| Formula | Symmetry | Case | Theory | Result |
|---|---|---|---|---|
| Hf3TiN4 | R-3m | - | PBEsol+DMFT at 600 K | magnetic ions' share of the states at the poorer edge of the gap by DMFT, taken as 0 if there is no gap or a wide band sets it 0.00 % |
| rhombohedral Ti₃V₂Mn₃ | R3m, rhombohedral | double counting: fixed, bands: r2scan, kelvin: 600 | r2SCAN+DMFT at 600 K with a fixed double counting | magnetic ions' share of the states at the poorer edge of the gap by DMFT, taken as 0 if there is no gap or a wide band sets it 0.00 % |
| tetragonal Rh₂FeGa | I4/mmm, tetragonal | - | PBEsol+DMFT at 600 K with a fixed double counting | magnetic ions' share of the states at the poorer edge of the gap by DMFT, taken as 0 if there is no gap or a wide band sets it 0.00 %; mean lasting moment of the Fe atoms by DMFT 2.98 μB |
| orthorhombic SrNbO₃ | Pnma, orthorhombic | - | PBEsol+DMFT at 600 K | magnetic ions' share of the states at the poorer edge of the gap by DMFT, taken as 0 if there is no gap or a wide band sets it 0.00 % |
| hexagonal Ti₈AlC₄ | P6₃/mmc, hexagonal | double counting: fixed, bands: r2scan, kelvin: 600 | r2SCAN+DMFT at 600 K with a fixed double counting | magnetic ions' share of the states at the poorer edge of the gap by DMFT, taken as 0 if there is no gap or a wide band sets it 0.00 % |
| rhombohedral MnSnF₆ | R3̄, rhombohedral | - | r2SCAN+DMFT at 600 K | magnetic ions' share of the states at the poorer edge of the gap by DMFT, taken as 0 if there is no gap or a wide band sets it 1 % |
| MgNi4As2 | P42/mnm | - | PBEsol+DMFT at 600 K with a fixed double counting | magnetic ions' share of the states at the poorer edge of the gap by DMFT, taken as 0 if there is no gap or a wide band sets it 0.00 % |
| cubic La₂Rh₆B | Fm3̄m, cubic | - | PBEsol+DMFT at 600 K with a fixed double counting | magnetic ions' share of the states at the poorer edge of the gap by DMFT, taken as 0 if there is no gap or a wide band sets it 0.00 % |